Simulation summary

OsPbSc$_{2}$ (Fm$\bar{3}$m) was studied in r2SCAN, where its theoretical E$_{gap}$ equals 0.00 eV. Pd$_{5}$ScTe (P4/mmm) was studied in r2SCAN, where its volume per atom equals 17.4 Å³ per atom. Li$_{4}$Mn$_{2}$O$_{10}$Si$_{3}$ (C2/c) was studied in r²SCAN+U, where its volume per atom equals 11.0 Å³ per atom. Within r²SCAN+rVV10, RbYTe2 (P63/mmc) (remark: no self-trapped carrier was found) is found to have a self-trapping energy for holes of 0.00 eV.